AlIrLi2 (No. 216) | PBEsol | net magnetic moment μ: 0.00 μB per atom
Cu6S8Se4Sn3Zn3 (No. 8), C_i | the study of a defect (r2SCAN, against HSE06's band edges) | defect formation energy at mid-gap under the most favorable growth conditions: 3.79 eV | midgap interstitial formation energy E_form relative to the elemental phase: 3.79 eV
NdRh3Sb2 (C2/m) | r2SCAN | ρ_calc: 9.79 g cm⁻³ | signed distance to the hull of all other phases (positive above): -17 meV atom⁻¹ | density of states at the Fermi level: 0.32 per eV per atom
ordered Hf0.25Zr0.75Mo2O8 (No. 5) | r2SCANh | theoretical energy gap: 4.19 eV
OSc3Zn3 (1 0 0) surface (No. 227) | r2SCAN | γ_surf: 1.65 J m⁻²
RbS4Y (0 0 1) surface (No. 125) | r2SCAN+rVV10 | ionisation energy: 0.92 eV
MoO6Sr2Zn (No. 87) | r2SCAN | net magnetic moment μ: 0.00 μB per atom
2H-tungsten diselenide | r2SCAN+D4 | shear modulus G: 36 GPa | modulus of elasticity: 86 GPa; vs experiment: WSe2 (P63/mmc): Young's modulus 258.6 GPa (monolayer)
NaSe5Sn4 (0 0 1) surface (No. 87) | r2SCAN+rVV10 | γ_surf: 0.34 J m⁻²
BaFeS5Sm2 (No. 140) | r2SCAN | E_f: -2.01 eV/atom
NO2Ti6 (No. 162) | r2SCAN | K0: 204 GPa
Ge2Na2O7Zr (No. 2) | r2SCAN | E_f: -2.38 eV/atom
SnIrO4 (Cmmm), neutral O vacancy | r2SCAN | vacancy-induced change in total magnetic moment: 0.92 μB
As4Ba3Si2 (0 1 0) surface (No. 15) | r2SCAN | adsorption energy of intact H2 (r²SCAN): -0.13 eV
Sr4Ta2O9 (P-3c1) | r2SCAN+rVV10 | ρ_calc: 6.28 g cm⁻³ | signed distance to the hull of all other phases (positive above): 51 meV atom⁻¹ | cohesive energy: 6.62 eV/atom
AuNb3 (2 1 0) surface (No. 223) | r2SCAN+rVV10 | vacuum work function: 4.28 eV